Simulation summary

Task: estimate the r2SCAN result for Al6 Au3 Sr2 (space group P-62m).
Answer: imaginary dielectric function ε2 (interband only) at 0.5 eV 67, imaginary dielectric function ε2 (interband only) at 0.75 eV 75, imaginary dielectric function ε2 (interband only) at 1 eV 59, imaginary dielectric function ε2 (interband only) at 1.25 eV 32, imaginary dielectric function ε2 (interband only) at 1.5 eV 21 and imaginary dielectric function ε2 (interband only) at 2 eV 13

Q: What does HSE06 give for K3 O6 Rb2 Te1 (space group C2/m)?
A: The highest O on-site moment magnitude within atom-centered spheres is 0.23 μ_B.